Computed values

MoNbAg2Al4 in Pmm2, #25 (-1.6% biaxial strain parallel to (100)) was studied in DFT (PBE), where its density of states N(E) averaged over approximately EF ± 0.2 eV equals 0.608 states/eV per atom.
Pt2SnTe6 in P-3m1, #164 (-3% uniaxial strain parallel to [1-100]) was studied in PBE+D3(BJ)-ATM, where its density of states N(E) averaged over approximately EF ± 0.2 eV equals 0.462 states/eV per atom, its E_strain equals 5.373 meV atom⁻¹ and its uniaxial stress σ (positive in tension) equals -2.061 GPa.
Within MS2, RuCoNiSi6 in Imm2, #44 (at 4 GPa) is found to have a density of states N(E) averaged over approximately EF ± 0.2 eV of 0.308 states/eV per atom.
Within PBE+D2, WC-type MoN in P-6m2, #187 is found to have a density of states N(E) averaged over approximately EF ± 0.2 eV of 0.542 states/eV per atom and an average vF of 6.320 10⁵ m/s.
PrLuAgZn in P4mm, #99 (lattice parameters set to PrScAgZn values) was studied in DFT (PBEsol) (remark: doubtful), where its density of states N(E) averaged over approximately EF ± 0.2 eV equals 2.910 states/eV per atom, its spin polarization near EF equals 77.72 % and its largest on-site spin moment equals 2.103 Bohr magnetons.
Within DFT (PBEsol), Pb4GeSn3 in P2, #3 (-2% uniaxial strain parallel to [001]) is found to have a density of states N(E) averaged over approximately EF ± 0.2 eV of 0.172 states/eV per atom, an E_strain of 1.516 meV atom⁻¹ and a uniaxial stress σ (positive in tension) of -0.596 GPa.
Si2CN in R-3m, #166 was studied in DFT (PBEsol), where its density of states N(E) averaged over approximately EF ± 0.2 eV equals 0.154 states/eV per atom and its average vF equals 11.06 10⁵ m/s.
Within DFT (PBE), CoNi2Ge6 in P-3m1, #164 is found to have a density of states N(E) averaged over approximately EF ± 0.2 eV of 0.376 states/eV per atom.
Within DFT (PBEsol), Co2NiCu in R3m, #160 (+1.6% biaxial strain parallel to (10-10)) is found to have a density of states N(E) averaged over approximately EF ± 0.2 eV of 0.896 states/eV per atom, an average vF of 3.216 10⁵ m/s, a spin polarization near EF of -60.84 %, a largest on-site spin moment of 1.618 Bohr magnetons, an E_strain of 6.198 meV atom⁻¹ and a mean in-plane normal stress in the tension-positive convention of 5.743 GPa.
SrWO2Se in P4/mmm, #123 was studied in r2SCAN meta-GGA, where its density of states N(E) averaged over approximately EF ± 0.2 eV equals 0.515 states/eV per atom.
AuSn2 in Fm-3m (on the lattice of IrSn2) was studied in r2SCAN meta-GGA, where its density of states N(E) averaged over approximately EF ± 0.2 eV equals 0.430 states/eV per atom and its average vF equals 10.61 10⁵ m/s.
Within optB88-vdW, CsCl-type MgPd is found to have a density of states N(E) averaged over approximately EF ± 0.2 eV of 0.408 states/eV per atom.
Cr2ZrCN2 in I4mm (-1.2% biaxial strain in the (001) plane) was studied in DFT (PBEsol), where its density of states N(E) averaged over approximately EF ± 0.2 eV equals 0.497 states/eV per atom, its spin polarization near EF equals 19.91 %, its largest on-site spin moment equals 2.003 Bohr magnetons, its E_strain equals 5.794 meV atom⁻¹ and its mean in-plane normal stress in the tension-positive convention equals -8.114 GPa.
Within DFT-LDA, a sheet of WZrS3Se is found to have a density of states N(E) averaged over approximately EF ± 0.2 eV of 0.520 states/eV per atom.
Within DFT (PBE), Ni2NF in P-4m2, #115 (remark: doubtful) is found to have a density of states N(E) averaged over approximately EF ± 0.2 eV of 0.324 states/eV per atom.
Al3Cu in Pm-3m, #221 was studied in DFT (PBE) (remark: doubtful), where its density of states N(E) averaged over approximately EF ± 0.2 eV equals 0.357 states/eV per atom and its average vF equals 12.26 10⁵ m/s.